Computed values

reaction Rh(MeCp)(chd)* → Rh(cyclo[C(CH2)CHCHCHCH])(chd)* + H* on Rh(211) precovered with 1.7 (MeCp) per nm², 1.78 nm² cell, chd: 1,3-cyclohexadiene
functional: r2SCAN+rVV10//rev-vdW-DF2
remark: the same calculation in rev-vdW-DF2 missed its lab check on clean surfaces' barriers; an adsorbed state may be short-lived; the layer has a lower arrangement that the search missed; the slab's lower magnetic state isn't used
barrier height from the adsorbed reactant to the transition state: 0.66 eV

reaction Ru(Me-amd)2(CO)2* + O* → Ru(CH3NC(CH3)NCH2)(Me-amd)(CO)2* + OH* on Ru(0001) precovered with 5.0 O per nm², 1.59 nm² cell, Me-amd: N,N'-dimethylacetamidinate
functional: harmonic transition-state theory on RPBE//rev-vdW-DF2
remark: may be too fast, as any rise to the separated fragments isn't counted
log₁₀(k1/s⁻¹), forward step, per site with θ = 1 for each adsorbed reactant, T = 200 °C: -2.3
log₁₀(k1/s⁻¹), forward step, per site with θ = 1 for each adsorbed reactant, T = 300 °C: 0.3
log₁₀(k1/s⁻¹), forward step, per site with θ = 1 for each adsorbed reactant, T = 400 °C: 2.1

zinc-blende GaAs, Ga-site Hf (Hf_Ga), charge 0, spin 1/2, about D2 symmetry, nucleus: As with 4 Ga at 2.45 to 2.46 Å, 6.2 Å from the atom with the most spin, mean of 4 alike
functional: DD-PBE0 on HSE06 geometries
remark: the isotropic part lacks core polarization
isotropic hyperfine coupling to arsenic-75: 7.88 MHz
⁷⁵As anisotropic hyperfine constant b (A∥ = a + 2b): 0.60 MHz

amorphous In-Ga-Zn oxide (In:Ga:Zn = 2:1:2), O atom (bonded to 1 In, 2 Ga and 1 Zn; 3.71 Å from the defect) at interstitial H (charge +1; as a hydroxyl; nearest metals Ga at 2.5 Å, Ga at 2.5 Å, Zn at 2.6 Å, In at 2.7 Å and In at 2.7 Å)
functional: LAK on r2SCAN geometries
remark: such values missed their lab check; a learned potential made the glass; includes a lasting rearrangement of the glass
oxygen-17 quadrupolar coupling C_Q: -1.86 MHz

a free-standing (111) film of 6 cation layers cut from monoclinic (P21/c) Hf0.5Zr0.5O2, Hf and Zr in alternate planes, bare, doped with 1 La for Hf and 1 interstitial H per 49 Å² cell, dopants in the outermost cation layer
functional: LDA on r2SCAN+rVV10 geometries
remark: not checked against measurements
dissolution energy of hexagonal La2O3 together with H2O (displaced host cations form monoclinic HfO2): -2.042 eV per La
change in vacuum-level offset upon doping (face nearer the dopants minus far face): -0.98 eV

monoclinic HfO2 (P21/c), Pd on Hf's site, charge +1, spin 1/2, about C1 symmetry, nucleus: Pd with 6 O at 1.94 to 2.11 Å, part of the defect, 2.01 Å from the atom with the most spin
functional: DD-PBE0 on HSE06 geometries
spin density integrated over the atom's Voronoi cell: 0.057 electrons

zinc-blende ZnSe (No. 216), Zn-site Pb (Pb_Zn), in its lowest form at each charge
functional: HSE06 hybrid DFT
remark: not checked against measurements
charge-state transition level (+1/+2) referenced to the VBM: 0.42 eV
pressure coefficient of ε(+2/+1) − EV: -2 meV/GPa
shift per unit pressure of the (+2/+1) trap depth measured from the conduction band edge, EC − ET: 74 meV/GPa

thermal ALD of NiSi on Ni/Si-terminated NiSi(010) (axes b < a < c) from NiCp2, then SiH2I2, doses: 10 Pa for 2 s then 100 Pa for 10 s, with 5 s purges
functional: a mean-field microkinetic model on optB88-vdW//rev-vdW-DF2 (worse than guessing on published processes)
remark: this model missed its lab check; growth from the precursor alone may be false; the model has no sink for the precursor's carbon, so any that stays limits growth; some by-products' volatility is assumed; no growth of NiSi, with solid SiC favoured; that may be false, as this functional puts deposition too far uphill; not yet steady; a gap in growth may be false, as a full layer can jam in the model
net growth per cycle (GPC) of Ni at 300 °C: 0.023 atoms/nm²
net growth per cycle (GPC) of Si at 300 °C: 0.046 atoms/nm²

amorphous phase of ZrSiO4, one triplet O2 molecule, at one cell's lowest site, centred 2.42 Å from the nearest atom of the undisturbed glass, closest contact O to O 2.60 Å
functional: r2SCAN+rVV10
remark: not checked against measurements; a learned potential made the glass; the search can miss sites where the gas takes an electron or reacts
incorporation energy relative to the isolated gas species (negative if bound): 0.02 eV
ZPE correction to E_sol: 0.04 eV

wet-chemical oxidation of the silicon–germanium bond in SiF3–Ge(SiH3)3 (SiGe cluster model) by aqueous peracetic acid, 3 further explicit waters, etchant at 1 mol/L, multistep oxidation
functional: ωB97M-V/C-PCM//B3LYP-D4
remark: this method missed its lab check
Gibbs free energy of association of the separated reactants into the reactant complex at 25 °C: 29.8 kJ mol⁻¹
Gibbs energy of activation for TS1 measured from the separated reactants (Si-O formation and H transfer, 25 °C): 42.0 kJ mol⁻¹
G_rel of the 1st intermediate (adduct, T = 25 °C, referenced to separated reactants): 34.6 kJ mol⁻¹
ΔG of TS2 vs. separated reactants (Si–O formation, 25 °C): 59.8 kJ mol⁻¹
Gibbs free energy of the second intermediate (adduct) relative to the separated reactants at 25 °C: 38.6 kJ mol⁻¹
Gibbs energy of the third transition state relative to the separated reactants (Ge-O forms, Si-Ge breaks and O-O breaks, 25 °C): 63.5 kJ/mol

zinc-blende CdS, S-site I (I_S)
functional: HSE06 + a hydrogenic model with r2SCAN's band mass
remark: this method missed its lab check
charge-state transition level (0/+1) referenced to the VBM: 2.08 eV
charge-state transition level (0/+1) under the CBM: 0.03 eV
experiment: CdS (P63mc): defect level below the conduction band = 0.03 eV (for I, donor, S site), defect level below the conduction band = 0.03 eV (for I, donor, on S site)

gas-phase ion-pair formation e⁻ + B(iPr)3 → B(iPr)2⁺ + iPr⁻ + e⁻
functional: PBE0-D3(BJ)//ωB97X-D3(BJ)
remark: not checked against measurements
reaction threshold energy from thermochemistry at 0 K: 10.01 eV